Calculated properties

gaseous Ir(iPr-amd)3, iPr-amd: N,N'-diisopropylacetamidinato
functional: PBE0-D3(BJ)
shortest Ir-N bond length (center to ligand): 2.080 angstrom
r_max(Ir–N), central atom to ligand: 2.085 angstrom
intrinsic atomic orbital (IAO) charge of the central Ir atom: 0.97 e
q(Ir) of the central atom from Bader analysis: 1.27 e

hydroxylated m-HfO2(-111) with 2.3 terminal and 2.3 bridging OH groups per nm², reaction O-HfI3* + H2O → O-HfI2(OH)* + HI (co-reactant's ligand exchange; following O-H* + HfI4 → O-HfI3* + HI; the grafted Hf is bonded to two O and one OH of the surface), lateral cell area of 1.31 nm²
functional: ωB97M-V//r2SCAN+rVV10
remark: not checked against measurements
adsorption energy before reaction (negative if bound): -1.68 eV
reaction energy ΔE, separated reactants → separated products: 0.18 eV
energy of the separated products relative to the separated reactants, at the best site found: 0.09 eV
reaction energy ΔE, separated reactants → adsorbed products (before desorption): -0.42 eV
energy cost of desorbing the gaseous product from the surface: 0.60 eV

hydrogen-passivated Ge(100)-2×1 surface with one hydrogen atom on each dimer atom, etch step (*Ge)GeF3 + HCl(g) → *GeH + GeClF3(g) (HCl breaking the last Ge-Ge back bond; once the site has reacted with 2 HF), 1.28 nm² slab model
functional: r2SCAN+rVV10
remark: may include the relief of strain in an etched pit; other bonds change too
post-reaction outward dipole of the simulation cell minus that of the pre-reaction surface (any gas-phase product excluded): 0.44 e Å

gas-phase reaction ZnMe2 + H2S → ZnMe(SH) + CH4
functional: transition-state theory on ωB97M-V//PBE0-D3(BJ)
remark: not checked against measurements; the barrier from the reactants' complex may be much higher
log10(k_obs/s⁻¹) under pseudo-first-order conditions, 100 Pa co-reactant, 200 °C: -6.0
log10(k_obs/s⁻¹) under pseudo-first-order conditions, 100 Pa co-reactant, 300 °C: -4.3
log10(k_obs/s⁻¹) under pseudo-first-order conditions, 100 Pa co-reactant, 400 °C: -3.1

β-Si3N4 (P63/m), C on Si's site next to a vacancy of N, in its lowest form at each charge
functional: HSE06
remark: not checked against measurements
ε(3+/1+) − E_v: 0.78 eV
pressure coefficient of ε(+3/+1) − E_V: -27 meV/GPa
pressure coefficient of E_C − ε(+3/+1): 40 meV/GPa

gaseous ZnS⁺, doublet, cation of: zinc monosulfide
functional: ωB97X-D3(BJ)
distance between Zn and S: 2.142 angstrom

Pt in place of one Rh atom in the top plane of the stepped Rh(211) surface
functional: rev-vdW-DF2
Pt height above the topmost atoms of the clean surface: 0.05 angstrom
Pt displacement from the ideal lattice site: 0.05 angstrom
shortest d(Pt–Rh): 2.67 angstrom
q_Bader(Pt): -0.30 e
maximum displacement of the host atoms: 0.02 angstrom

B2 RuSc (#221), relaxed using the r2SCAN functional
functional: PBEsol + Boltzmann transport with a constant mean free path
remark: not checked against measurements
transverse orbital magnetoresistance Δρ/ρ at Bλ = 100 T nm (averaged over three axes): 0.71 %
transverse orbital magnetoresistance Δρ/ρ at Bλ = 1000 T nm (averaged over three axes): 21 %
longitudinal orbital MR (three-axis average, field × mean free path = 100 T nm): 0.20 %
longitudinal orbital MR (three-axis average, field × mean free path = 1000 T nm): 6.3 %